Q: What does r²SCAN give for an O atom (bonded to 3 In and 1 Ga at 1.87 to 2.53 Å) in a-InGaZnO4 (cooling rate 270 K/ps) (defect-free quenched configuration #2) (remark: such values missed their lab check; a learned potential made the glass)?
A: The ¹⁷O C_Q is 3.08 MHz and the asymmetry ηQ of the quadrupole coupling tensor is 0.39.

Task: estimate the HSE06 on r2SCAN geometries result for an O atom (bonded to 1 Ga and 2 Zn; 3.28 Å from the defect) at an O vacancy (charge +2; the missing O was bonded to 3 Ga; nearest metals Ga at 2.2 Å, Ga at 2.2 Å, Ga at 2.8 Å, Ga at 3.3 Å and Zn at 3.4 Å) in amorphous Ga-Zn-O with Ga:Zn = 2:1 (remark: such values missed their lab check; a learned potential made the glass; includes a lasting rearrangement of the glass).
Answer: ¹⁷O C_Q -4.35 MHz

Q: What does LAK on r2SCAN geometries give for an O atom (bonded to 1 In and 2 Ga at 1.82 to 2.14 Å) in amorphous mixed oxide of indium, gallium and zinc in the atomic proportions 1:4:1 (defect-free quenched configuration #1) (remark: such values missed their lab check; a learned potential made the glass)?
A: The ¹⁷O C_Q is 5.17 MHz.

Q: What does HSE06 on r2SCAN geometries give for an O atom (bonded to 1 In, 1 Ga and 2 Zn; 3.58 Å from the defect) at interstitial H (charge -1; as a hydroxyl; nearest metals In at 2.4 Å, In at 2.6 Å, In at 2.6 Å, Ga at 2.7 Å and In at 3.0 Å) in amorphous In-Ga-Zn oxide (In:Ga:Zn = 5:1:3) (remark: such values missed their lab check; a learned potential made the glass; the structure isn't a minimum in HSE06; it may ionize in a larger cell; metals trap two of the electrons, and in HSE06 such forms are almost never as stable as charge +1)?
A: The ¹⁷O C_Q is 2.31 MHz.

Q: What does LAK on r2SCAN geometries give for an O atom (bonded to 3 Ga; 3.78 Å from the defect) at interstitial H (charge +1; as a hydroxyl; nearest metals Zn at 2.5 Å, In at 2.7 Å, Zn at 2.8 Å, Ga at 3.0 Å and Zn at 3.0 Å) in amorphous mixed oxide of indium, gallium and zinc in the atomic proportions 1:3:2 (remark: such values missed their lab check; a learned potential made the glass)?
A: The ¹⁷O C_Q is 4.87 MHz.

Task: estimate the r²SCAN result for an O atom (bonded to 2 In and 1 Ga; 3.20 Å from the defect) at interstitial H (charge +1; as a hydroxyl; nearest metals In at 2.6 Å, In at 2.6 Å, In at 3.0 Å, In at 3.1 Å and In at 3.2 Å) in amorphous mixed oxide of indium, gallium and zinc in the atomic proportions 10:1:1 (remark: such values missed their lab check; a learned potential made the glass; includes a lasting rearrangement of the glass).
Answer: ¹⁷O C_Q 5.35 MHz and asymmetry ηQ of the quadrupole coupling tensor 0.49

Task: estimate the HSE06 on r2SCAN geometries result for an O atom (bonded to 1 In, 1 Ga and 1 Zn; 2.80 Å from the defect) at an O vacancy holding one H (charge -1; as H on metal; the missing O was bonded to 1 In and 3 Zn; nearest metals Ga at 1.5 Å, In at 1.8 Å, Zn at 2.5 Å, Zn at 2.6 Å and Zn at 3.3 Å) in amorphous In-Ga-Zn oxide (In:Ga:Zn = 1:1:4) (remark: such values missed their lab check; a learned potential made the glass; metals trap two of the electrons, and in HSE06 such forms are almost never as stable as charge +1).
Answer: ¹⁷O C_Q 5.40 MHz

Q: What does HSE06 on r2SCAN geometries give for an O atom (bonded to 4 In; 3.44 Å from the defect) at an O vacancy (charge 0; the missing O was bonded to 3 In; nearest metals In at 1.7 Å, In at 1.8 Å, In at 2.8 Å, In at 3.3 Å and In at 3.7 Å) in amorphous In-Zn-O with In:Zn = 2:1 (remark: such values missed their lab check; a learned potential made the glass)?
A: The ¹⁷O C_Q is -2.26 MHz.